Calculated properties

At the r2SCAN+rVV10 level, Fm-3m Ag(100) on Ia-3 Y2O3(110) shows a shortest distance across of 2.39 Å and an interface dipole of 1.64 eV.
At the r2SCAN+rVV10 level, the cubic CoGa(110)/cubic GaN(110) interface shows a shortest distance across of 1.97 Å and an interface dipole of 0.139 eV.
According to r2SCAN+rVV10, the cubic Pt(111)/tetragonal ThSiO$_{4}$(100) interface has a shortest distance across of 2.06 Å and an interface dipole of 0.774 eV.
According to r2SCAN+rVV10, the orthorhombic NiSi(001)/trigonal CdAs$_{2}$O$_{6}$(10$\bar{1}$0) interface has a shortest distance across of 1.59 Å and an interface dipole of -1.57 eV.